We ran r2SCAN on Ir migration by the interstitial mechanism in Ti2AlN in P63/mmc and found that its magnetic moment of Ir (in the lowest state) is 0 μB, its relaxation volume (in the lowest state) is 12.4 Å³, its shortest Ir-Al distance (in the lowest state) is 2.28 Å and its shortest Ir-Ti distance (in the lowest state) is 2.58 Å.